Simulation summary

r2SCAN predicts that monoclinic TlSrF5 (#15) has a magnetic moment of 0.00 μB per atom.
r2SCAN predicts that MgFePt6 (P4/mmm) has a magnetic moment of 0.59 μB per atom.
r2SCAN predicts that tetragonal TiNiPt6 (#123) has a magnetic moment of 0.00 μB per atom.
r2SCAN gives rhombohedral Fe4CoAl2 (#166) a magnetic moment of 1.54 μB per atom.
r2SCAN gives delta-Ni2Al3 (#164) a magnetic moment of 0.00 μB per atom.
r2SCAN gives tetragonal LiZnPS4 (#82) a magnetic moment of 0.00 μB per atom.
r2SCAN gives hexagonal LaTh2Si6 (#191) a magnetic moment of 0.00 μB per atom.
r2SCAN+rVV10 predicts that orthorhombic Ag3SbO4 (#20) has a magnetic moment of 0.00 μB per atom.
r2SCAN+rVV10 gives Ho2CTe (R-3m) (remark: 4f moments left out) a magnetic moment of 0.00 μB per atom.
r2SCAN gives rhombohedral ScTi4N5 (#166) a magnetic moment of 0.00 μB per atom.
r2SCAN+rVV10 predicts that Rb2KAlO3 (C2/m) has a magnetic moment of 0.00 μB per atom.
r2SCAN gives CdAl4P4Se (I-4) a magnetic moment of 0.00 μB per atom.
r2SCAN gives hexagonal Ti2Fe3Si (#194) a magnetic moment of 0.67 μB per atom.
r2SCAN+rVV10 gives tetragonal BaLaMgRuO6 (#82) a magnetic moment of 0.00 μB per atom.
r2SCAN gives TiPtSi (Pnma) a magnetic moment of 0.00 μB per atom.
r2SCAN gives triclinic TaWO5 (#2) a magnetic moment of 0.00 μB per atom.
vdW-DF-cx predicts that trigonal InSb2Se3 (#164) has a magnetic moment of 0.00 μB per atom.
HSEsol gives trigonal Bi2In2Te5 (#164) a magnetic moment of 0.00 μB per atom.
r2SCAN gives Fe7Pt (Im-3m) a magnetic moment of 2.47 μB per atom.
r2SCAN+rVV10 gives orthorhombic MgCd2O3 (#44) a magnetic moment of 0.00 μB per atom.
r2SCAN predicts that FeAs2 (Pnnm) has a magnetic moment of 0.00 μB per atom.
r2SCAN+U gives orthorhombic InCrO3 (#62) a magnetic moment of 0.00 μB per atom.
r2SCAN gives cubic MnFe3Co4 (#229) a magnetic moment of 2.36 μB per atom.
r2SCAN predicts that TlPaO3 (Fd-3m) has a magnetic moment of 0.00 μB per atom.
r2SCAN gives tetragonal Ti3GaAl2 (#123) a magnetic moment of 0.00 μB per atom.
r2SCAN gives tetragonal MgAu2SnS4 (#81) a magnetic moment of 0.00 μB per atom.
HSE06 predicts that monoclinic LuV2O6 (#12) has a magnetic moment of 0.00 μB per atom.
r2SCAN+rVV10 predicts that Gd2SCl4 (C2/c) (remark: the magnetic order is undecided) has a magnetic moment of 0.00 μB per atom.
r2SCAN gives tetragonal CsBa2Ga2F11 (#139) a magnetic moment of 0.00 μB per atom.
r2SCAN+U predicts that NiVO3 (P-1) has a magnetic moment of 0.00 μB per atom.
HSE06 predicts that BeAl2SiN4 (I-42m) has a magnetic moment of 0.00 μB per atom.
r2SCAN predicts that cementite-type Co3C has a magnetic moment of 0.98 μB per atom.